Calculated properties

formula, space group, system, functional, remark, result
"single rhodium adatom at an A-type step, with its square microfacet, on Pd(111)", -, -, transition-state theory on RPBE with PBEsol's prefactor, "the same calculation in r2SCAN+rVV10 missed its lab check on barriers; the adatom is metastable, as it's lower once it enters or rearranges the surface; the slab's magnetism may be an artefact; only a scale, as the barrier is under 3 kT", hop frequency per pathway on the terrace at 25 °C 2.5e+11 s⁻¹; hop frequency per pathway on the terrace at 100 °C 3.9e+11 s⁻¹; hop frequency per pathway on the terrace at 250 °C 6.4e+11 s⁻¹; hop frequency per pathway on the terrace at 400 °C 8.4e+11 s⁻¹
PtAl₂, Fm3̄m, "vacancy-mediated potassium diffusion, on Al's site, paired with a vacancy of Al", RPBE on r²SCAN geometries, not checked against measurements; activation energies built on it missed their lab check, activation energy for migration in three dimensions 1.43 eV
"initially bare rutile GeO2(110), after adsorbing 0.9 HF per nm²", -, "reaction HF(g) → HF(surface, split or whole), 1.07 nm² cell", HSE06//r²SCAN+rVV10, not checked against measurements; sensitive to the slab's thickness, average ΔE of reaction over the coverage range from zero to the present coverage -1.63 eV
otherwise H-covered Ge(001)-2×1, -, "reaction CH3* + H* → CH4(g) (recombinative desorption) at facing atoms of two dimer rows (Ge-CH3 and Ge-H), 2.56 nm² cell", r²SCAN+rVV10, this method missed its lab check on barriers, "forward reaction barrier, Ea,fwd 2.26 eV; reverse reaction barrier relative to the adsorbed product state 1.07 eV"
Fe_i in amorphous HfO₂, -, "charge 0, mean over cells' lowest sites", HSE06 on r²SCAN geometries, not checked against measurements; a learned potential made the glass; charge or spin leaves the guest in some cells; the glass settled further in some cells; this method may prefer other sites, E_sol (ref. free Fe atom) -1.28 eV
ordered Ga₀.₅Al₀.₅Sb, P4̄m2, "ruthenium in an interstitial position (Ruᵢ), an ordered alloy", hybrid DFT (HSE06), "a lower state may be missing; spin-orbit coupling matters here, and is left out; less sure for a partly filled d or f shell; this method missed its lab check", trap level Et − Ev (0/+1) 0.13 eV; trap depth Ec − Et (0/+1) 0.97 eV
bare GaN(10-10), -, "surface Ga atom (bonded to 4 N, and to Ga of the adsorbate; 1.1 Å below the adsorbate-free surface's top heavy atom) beside reacted GaMe3 (split into CH3Ga (on Ga and N) and 2 × CH3 (on Ga)), coverage 1.01 per nm²", PBEsol ΔSCF on r²SCAN+rVV10 geometries, "its lab check passed, but had no case like this; other products may be lower", binding energy offset of the gallium 2p3/2 photoemission peak from the substrate's own peak 0.12 eV
gaseous PH(NEtMe)2, -, name: bis(ethylmethylamino)phosphine, binary-encounter-Bethe (BEB) theory on G0W0 levels//ωB97X-D3(BJ), not checked against measurements, total electron impact ionisation cross-section at 10 eV 0.602 Å²; total electron impact ionisation cross-section at 12 eV 1.60 Å²; total electron impact ionisation cross-section at 15 eV 4.16 Å²; total electron impact ionisation cross-section at 20 eV 10.1 Å²; total electron impact ionisation cross-section at 30 eV 18.9 Å²; total electron impact ionisation cross-section at 50 eV 25.8 Å²
OH-terminated amorphous SiO₂ (4.1 OH nm⁻²), -, "band of the twist of CH2 bonded to C and N (mixed with the wag of CH2 bonded to C and N; one mode per cell) at the reacting site after the step O-H* + (O)2Hf(NEtMe)2* → (O)3Hf(NEtMe)* + HNEtMe (earlier: Hf(NEtMe)4 binds at O-H and loses NEtMe as HNEtMe, then the grafted group loses NEtMe as HNEtMe to another O-H), 1.5 nm² cell", DFT-PBEsol, "not checked against measurements; one small patch, and a learned potential made the glass; the product may have lower forms", IR band intensity per simulation cell (electric field along the surface normal) 0.9 km/mol
a free-standing (101) film of 5 cation layers cut from tetragonal (P42/nmc) Hf0.5Zr0.5O2, -, "indexed on a 3.6 × 3.6 × 5.2 Å cell, Hf and Zr in alternate planes, with 2 H2O taken up on each face per 45 Å² cell", r²SCAN+rVV10, not checked against measurements; it may have no barrier to the lower form; sensitive to the arrangement of H; only metastable, average cation–OH bond length for OH coordinated to 3 cations on the lower-vacuum-level face 2.34 angstrom; average Bader charge q(OH) at sites with 3 nearest-neighbour cations on the face of lower vacuum level -0.69 e
the reaction Rh(hfac)(CO)2(g) + 5/3 O3(g) → Rh(s) + 5/2 CF2O(g) + 2 CO2(g) + 5/2 CO(g) + HF(g), -, hfac: hexafluoroacetylacetonate, r²SCAN+rVV10//rev-vdW-DF2, "this method missed its lab check, putting depositions too far uphill", "E_elec(products) − E_elec(reactants) -11.01 eV; Gibbs reaction energy at 200 °C, all gases at 1 bar each -15.13 eV; Gibbs reaction energy at 300 °C, all gases at 1 bar each -15.94 eV; Gibbs reaction energy at 400 °C, all gases at 1 bar each -16.74 eV"
"In-Ga-Zn oxide (amorphous, 3:2:1 metal atomic ratio)", -, "O atom (neighbours In at 2.13 Å (which has 5 O), In at 2.29 Å (5 O), In at 2.32 Å (6 O), In at 2.33 Å (5 O); 2.4 Å from the defect) at an O vacancy (charge 0; the missing O was bonded to 3 In; nearest metals In at 1.9 Å, In at 1.9 Å, In at 2.5 Å, In at 3.0 Å and Ga at 3.4 Å)", LAK with a full core hole on r²SCAN geometries, such values missed their lab check; a learned potential made the glass, O K-edge absorption onset shift relative to the same atom without the defect -0.32 eV; shift of the intensity-weighted mean energy of the O K-edge absorption vs. the same atom with the defect absent -0.34 eV